Sc5Co4Ag in P4/mmm; DFT (r2SCAN); fraction of the positive contribution to thermal expansion canceled by modes with negative Grüneisen parameters at room temperature (r2SCAN): 0.00 %; fully quasi-harmonic mean linear thermal expansivity at room temperature computed with r2SCAN: 12.0 ppm/°C; absolute deviation of the average CLTE at room temperature from 21 × 10⁻⁶/K, calculated with r²SCAN: 9.6 ppm/°C
FeB-type HfSi in Pnma; DFT (r2SCAN); fraction of the positive contribution to thermal expansion canceled by modes with negative Grüneisen parameters at room temperature (r2SCAN): 0.00 %; fully quasi-harmonic mean linear thermal expansivity at room temperature computed with r2SCAN: 7.7 ppm/°C
monoclinic AlNbO₄ in C2/m; DFT (r2SCAN); fraction of the positive contribution to thermal expansion canceled by modes with negative Grüneisen parameters at room temperature (r2SCAN): 13 %; fully quasi-harmonic mean linear thermal expansivity at room temperature computed with r2SCAN: 3.5 ppm/°C; thermal pressure slope ΔPth/ΔT from 300 to 1000 K (r2SCAN): 2.76 MPa/K
rhombohedral LaMg₂Ni₉ in R-3m; DFT (r2SCAN); fraction of the positive contribution to thermal expansion canceled by modes with negative Grüneisen parameters at room temperature (r2SCAN): 0.00 %; fully quasi-harmonic mean linear thermal expansivity at room temperature computed with r2SCAN: 12.5 ppm/°C